Calculated properties

[DFT (r2SCAN)] interstitial O in amorphous In-Ga-Zn oxide (In:Ga:Zn = 5:1:3), at a site where it rests at charge 0 as a peroxide ion, with O bonded to Zn at 2.02 Å, Zn at 2.03 Å, In at 2.40 Å, and O bonded to In at 2.13 Å, In at 2.14 Å (remark: a learned potential made the glass; not checked against measurements, and a related check on crystals missed; one site in one model; includes a lasting rearrangement of the glass): (0/−2) CTL above the VBM = 0.42 eV
[optB88-vdW//rev-vdW-DF2] Rh(acetylacetonate)(CO)2 adsorbate on the Rh(211) slab, acac: acetylacetonate (remark: the same calculation in rev-vdW-DF2 missed its lab check; some starts fell apart, so it may be short-lived): adsorption energy E_ads (negative = bound) = -4.07 eV, energy of formation from Rh(s), CH4(g), H2O(g) and H2(g) = 5.28 eV
[r2SCAN+rVV10] wurtzite GaN containing 33.3 at.% lutetium relative to total cations, zero stress, one Ga32Lu16N48 special quasirandom structure (SQS): V/N_cation = 25.69 Å³, c/a = 1.567, mean dimensionless internal parameter, u = 0.3875
[DD-PBE0 on HSE06 geometries] alpha-aluminum(III) oxide, F_O-V_O pair, charge 0, spin 1/2, about C1 symmetry, nucleus: O with 4 Al at 1.84 to 1.98 Å, 3.79 Å from the atom with the most spin: isotropic hyperfine parameter a for ¹⁷O = -31.3 MHz, anisotropic ¹⁷O hyperfine coupling constant b (A∥ = a + 2b) = -2.76 MHz, ¹⁷O quadrupole coupling constant = 2.44 MHz, Voronoi atomic spin population ρ = 0.020 electrons
[r2SCAN+rVV10 on rescaled PBEsol geometries] copper (Cu) (space group Fm-3m), manganese impurity atom on the (111) facet, (557) vicinal, no reconstruction, ⟨110⟩/{100} steps, terrace width 12.4 Å, Mn–Mn separation 7.6 Å parallel to the step, energy zero: Mn_Cu in the surface layer at mid-terrace (remark: not checked against measurements; a single point with large forces left, so relaxing it would change the energy): E_site (solute replacing Cu at the step edge) = -0.02 eV, site energy for substitution of a top-layer Cu atom at the foot of the step = 0.01 eV, E_site (solute adatom attached to the step, μ_Cu = E_bulk per atom) = 0.17 eV, site energy as a terrace adatom (extra Cu atom referenced to the bulk) = 0.82 eV
[HSE06-D3(BJ)//r2SCAN+rVV10] Cu2O(100) with 5.6 bridging OH/nm² (model of native copper oxide), reaction Ru(tmm)(CO)3 → Ru(tmm)(CO)2* + CO (Ru(tmm)(CO)3 = tricarbonyl(trimethylenemethane)ruthenium) at a full inhibitor layer of acetylacetone (enol) (bound by Hacac + OH* → C5H7O2* + H2O; 2.8 per nm²), less one molecule per cell,, 1.43 nm² periodic slab model (remark: not checked against measurements; from a constrained structure, not a true saddle): transition-state energy referenced to the reactants at infinite separation = 1.47 eV, activation barrier from the adsorbed state = 2.18 eV, ΔE_TS, inhibited minus uninhibited surface, each at its best site = 0.45 eV
[HSE06 on r2SCAN geometries] amorphous form of Ga2O3, O atom (bonded to 3 Ga; 3.73 Å from the defect) at an O vacancy holding two H (charge +2; as one H on metal and a hydroxyl; the missing O was bonded to 3 Ga; nearest metals Ga at 1.8 Å, Ga at 1.8 Å, Ga at 2.6 Å, Ga at 3.1 Å and Ga at 3.5 Å) (remark: such values missed their lab check; a learned potential made the glass): oxygen-17 quadrupolar coupling C_Q = -4.91 MHz
[ωB97M-V//ωB97X-D3(BJ)] the gas-phase dissociation HfCl2(NMe2)⁺ → HfCl(NMe2)⁺ + Cl (remark: not checked against measurements): D(0 K) = 5.00 eV
[DFT (r2SCAN)] non-crystalline In-Zn oxide of metal composition In:Zn = 1:5, Zn atom (bonded to 3 O and 1 H; to 4 O without the defect; 1.75 Å from the defect) at an O vacancy holding one H (charge +1; as H on metal; the missing O was bonded to 4 Zn; nearest metals Zn at 1.8 Å, Zn at 1.8 Å, Zn at 2.4 Å, Zn at 2.9 Å and Zn at 3.1 Å) (remark: such values missed their lab check; a learned potential made the glass): ⁶⁷Zn NMR quadrupolar coupling parameter C_Q = 11.1 MHz, EFG tensor asymmetry = 0.73
[r2SCAN+rVV10] NiSi(010) (clean surface, Pnma indexing, b = shortest axis), surface Si atom (bonded to 4 Ni and Si, and to Cl of the adsorbate; 0.1 Å above the adsorbate-free surface's top heavy atom) beside adsorbed atomic Cl, adsorbed at an areal density of 0.89/nm² (remark: the thin slab distorts; the surface is metastable, as it has a lower form): distance from Si to its nearest bonded Ni neighbour = 2.26 angstrom, maximum Si–Ni bond length = 2.44 angstrom, internuclear distance of the silicon-silicon bond = 2.48 angstrom, bond length between surface Si and adsorbate Cl = 2.09 angstrom
[a collision-limit estimate on PBE0-D3(BJ)] gas-phase reaction SiI(NMe2)3 → Si(NMe2)3 + I (remark: not checked against measurements): upper bound on log10(k∞/s⁻¹) at 200 °C = -19.8, upper bound on log10(k∞/s⁻¹) at 300 °C = -13.3, upper bound on log10(k∞/s⁻¹) at 400 °C = -8.8
[RPBE//r2SCAN+rVV10] (10-14)-oriented MgCl2 surface, reaction Mg* + 2 Cl* + HCOOH(g) → Mg vacancy + MgCl(HCOO)(g) + HCl(g) at a top Mg atom (originally bonded to 5 Cl), in-plane supercell area: 1.56 nm2 (remark: r2SCAN+rVV10 missed its lab check on which materials etch): overall energy of reaction per atom etched = 1.85 eV
[ωB97M-V//ωB97X-D3(BJ)] gas-phase dissociative electron attachment e⁻ + C6H5Cl → C6H4Cl (SMILES Clc1[c]cccc1) + H⁻, parent molecule: chlorobenzene (remark: not checked against measurements): thermodynamic threshold (T = 0 K) = 4.15 eV
[DFT (r2SCAN)] alpha-quartz silicon(IV) oxide, Li_Si: number of singly occupied orbitals in the +3 charge state = 0.0, number of singly occupied orbitals in the +2 charge state = 1, number of singly occupied orbitals in the +1 charge state = 0.0, number of singly occupied orbitals in the 0 charge state = 1, number of singly occupied orbitals in the -1 charge state = 0.0, number of singly occupied orbitals in the -2 charge state = 1
[r2SCAN+rVV10] bilayer-stepped 4H-SiC(0001), otherwise H-saturated, reaction SiH2Cl* + H* → SiH2* + HCl(g) (elimination from an adsorbed fragment; the group's Cl leaves with the other site's H, and its Si atom bonds to that site) at an atom of a step's edge and a top atom bonded to it (C-SiH2Cl and Si-H), 2.62 nm² simulation cell: d(Si-Si) of the new bond, product = 2.25 angstrom
[PBEsol + a wind-force scattering model] Rh2Si (space group Pnma), jump of one matrix rhodium atom into an adjacent vacant rhodium site, migration path of length 2.8 Å and fractional vector [-0.37, 0, 0.27], initial site Rh 4c with closest neighbor Si at 2.47 Å, final site Rh 4c with closest neighbor Si at 2.39 Å (remark: the same calculation in r2SCAN missed its lab check; its sign is often wrong in transition metals): electron-wind parameter K = ρZ_wind for I ∥ jump vector, counted negative when the wind drives the atom along the electron flow = -110 μΩ·cm
[HSE06 at r2SCAN's lattice] monoclinic ZrO2 (space group P21/c), interstitial C, charge +2, C1 symmetry: average distance between the defect C atom and 2 neighboring O atoms = 1.307 angstrom
[DFT (LDA)] a 5-layer stack of MoS2 in AbA BaB CbC BaB AbA stacking, sites lettered from the bottom, anions in capitals (remark: not checked against measurements): valence band edge referenced to the upper vacuum level = -5.453 eV, CBM energy referenced to the top-surface vacuum level = -4.641 eV
[DFT (r2SCAN)] O vacancy with 2 added H atoms near the amorphous SiO2/amorphous InGaZnO4 interface, in the amorphous InGaZnO4, 0.7 Å away from interface 2 (remark: one site in one model; shallow levels aren't counted; the passivant doesn't stay bonded at the defect; includes a wider rearrangement of the stack; its depth differs with its charge): thermodynamically stable charge state for all Fermi levels in the gap of amorphous InGaZnO4 = 4 e
[r2SCAN+rVV10] a 6-atom Ir cluster on bare β-Si3N4(0001) (remark: the surface is metastable, as it has a lower form; this method missed its lab check; reactions weren't searched for, so a lower one may exist): ΔE (surface-bond-breaking vs lowest-energy intact configuration) = 0.01 eV
[DFT (r2SCAN)] amorphous In-Ga-Zn-O (In:Ga:Zn = 4:1:1), In atom (bonded to 6 O; 3.57 Å from the defect) at interstitial H (charge +1; as a hydroxyl; nearest metals In at 2.6 Å, Zn at 2.6 Å, In at 2.7 Å, In at 2.8 Å and Ga at 3.2 Å) (remark: such values missed their lab check, which had only other elements; a learned potential made the glass): ¹¹⁵In nuclear quadrupole coupling constant (C_Q) = 217 MHz, EFG tensor asymmetry = 0.15
[PW6B95-D3(BJ)//ωB97X-D3(BJ)] the reactant complex of the gas-phase oxidative addition Co(CO)2(NO) + Si2H6 → Co(SiH3)2(CO)2(NO), singlet (remark: not checked against measurements; spin-contaminated): enthalpy change from the free reactants at 298 K = -60.6 kJ mol⁻¹
[DFT (r2SCAN)] non-crystalline Ga-Zn oxide of metal composition Ga:Zn = 2:1, Zn atom (neighbours O at 1.93, 1.93, 1.95 and 2.15 Å; nearest metal Zn at 3.02 Å), non-defective cell, melt-quench realization 2 (remark: not checked against measurements; a learned potential made the glass): initial-state Zn 1s core-level shift (CLS) from the mean Zn binding energy in the defect-free film = -0.07 eV
[ωB97M-V/C-PCM//B3LYP-D4] the aqueous cleavage of the Si-O bond of Si(OH)3-OSiH3 (a cluster model of SiO2) by HF, 4 further explicit waters, etchant at 1 mol/L, associative path (remark: this method missed its lab check): G(reactant complex) − G(separated reactants) at 25 °C = 20.2 kJ mol⁻¹, free energy of the Si–F bond-forming transition state TS1 relative to the isolated reactants at 25 °C = 69.6 kJ mol⁻¹, Gibbs free energy of the first intermediate (adduct) relative to the separated reactants at 25 °C = 49.7 kJ mol⁻¹, second-intermediate free energy referenced to the free reactants (adduct, 25 °C) = 41.4 kJ mol⁻¹, free energy of the product complex with respect to the isolated reactants at 25 °C = 13.3 kJ mol⁻¹
[DFT (r2SCAN)] melt-quenched amorphous InGaZnO4 (quench rate 270 K/ps), O atom (bonded to 2 In, 1 Ga and 1 Zn; 3.55 Å from the defect) at an O vacancy (charge 0; the missing O was bonded to 2 In and 1 Zn; nearest metals Zn at 1.7 Å, In at 1.9 Å, In at 2.4 Å, Zn at 2.9 Å and Zn at 3.1 Å) (remark: not checked against measurements; a learned potential made the glass; with the core hole its sign may differ): initial-state O 1s core-level shift (CLS) from the mean O binding energy in the defect-free film = 0.57 eV, initial-state O 1s core-level shift (CLS) from the same atom's binding energy in the pristine structure = 0.22 eV
[HSE06 ΔSCF] all-amorphous Al2O3-on-InGaZn4O7 stack, O atom (bonded to 2 Al at 1.79 to 1.89 Å and 1 Zn at 1.90 Å; 2.9 Å from the defect's centre; 0.1 Å into the amorphous InGaZn4O7 from the interface) at C on O's site with added H (charge +3; 1.8 Å into the amorphous InGaZn4O7 from the interface) in a stack (remark: atoms' shifts narrowly missed their lab check; one small model of the interface; includes a wider rearrangement of the stack; a lower structure may be missing): O 1s CLS vs. the same atom with the defect absent = 0.22 eV
[B2GP-PLYP-D3(BJ)//ωB97X-D3(BJ)] gas-phase dissociative electron attachment e⁻ + c-C4H3F5 → C4H2F5⁻ (SMILES FC1[CH]C(F)(F)C1(F)F) + H, parent molecule: 1,1,2,2,3-pentafluorocyclobutane (remark: not checked against measurements): thermodynamic threshold (T = 0 K) = 1.66 eV
[hybrid DFT (HSE06)] cubic boron nitride, O_N-V_B pair, lowest-energy configuration for each charge state (remark: not checked against measurements): Fermi level above E_V at which the stable charge state changes between -1 and -2, for a hydrostatic volume change of -1.5% = 2.901 eV, Fermi level above E_V at which the stable charge state changes between -1 and -2, for a hydrostatic volume change of +1.5% = 2.827 eV, (-1/-2) transition level above the valence band maximum under +2% biaxial (001) in-plane strain, for the lowest-energy orientation = 2.661 eV, thermodynamic transition level (-1/-2) relative to the valence band maximum, uniaxial stress along [110] giving -1% strain, energetically preferred orientation = 2.875 eV, thermodynamic transition level (-1/-2) relative to the valence band maximum, uniaxial stress along [110] giving +1% strain, energetically preferred orientation = 2.826 eV
[DFT (r2SCAN)] hexagonal gallium mononitride, In_Ga, charge-neutral: shortest In–N distance around In (×3) = 2.11 angstrom, In–N stretching force constant for the 3 nearest N neighbors = 9.9 eV/Å², separation between indium and its 4th closest neighboring nitrogen atom = 2.12 angstrom, In–N stretching force constant for the 4th nearest N atom = 9.4 eV/Å²
[transition-state theory on ωB97M-V//r2SCAN+rVV10 with a CCSD(T) cluster correction] Si(100)-(2×1) surface with every surface dimer terminated by one H per atom, etch step (*Si)SiF3 + HF(g) + HF(g) → *SiH + HF(g) + SiF4(g) (HF breaking the last Si-Si back bond, with a second HF as the proton's relay; once the site has reacted with 2 HF), in-plane supercell area: 1.18 nm2 (remark: r2SCAN+rVV10 missed its lab check on barriers): log10 k_ads→TS (s⁻¹) at 25 °C, adsorbed state as reactant = -17.9, log10 k_ads→TS (s⁻¹) at 250 °C, adsorbed state as reactant = -5.1, log10 k_ads→TS (s⁻¹) at 600 °C, adsorbed state as reactant = 1.7
[ωB97X-D3(BJ)] gaseous RuOI2⁻, doublet, anion of: diiodooxoruthenium: Ru–O separation = 1.635 angstrom, Ru–I interatomic distance (central atom to ligand) = 2.583 angstrom, I–Ru–I interatomic angle = 120 °, I–Ru–O valence angle = 120 °
[r2SCAN+rVV10] amorphous HfAl2O5 network, reaction Al-O + NH3 → Al-NH2 + H-O of one molecule with one Al-O bond, for one representative 1.85 Å Al–O bond, attacked Al coordinated by 5 O, leaving O by 3 Al, at 100° and 131° to the breaking bond (remark: not checked against measurements; a learned potential made the glass; other bonds change too; the search is unsure in glasses with a metal): initial-state energy (molecule next to the bond) referenced to the free gas and the bare glass = 0.73 eV